DFT results

C replacing O, plus added H, near the interface of an amorphous HfO2 layer on amorphous In3GaZn2O8, in the amorphous In3GaZn2O8, 2.5 Å away from interface 1 by HISS (remark: one site in one model; a metastable level in HSE06; the glass itself may hold the carrier; includes a wider rearrangement of the stack; the same calculation in HSE06 missed its lab check) → transition level above valence band of amorphous In3GaZn2O8 (+2/+1) 3.10 eV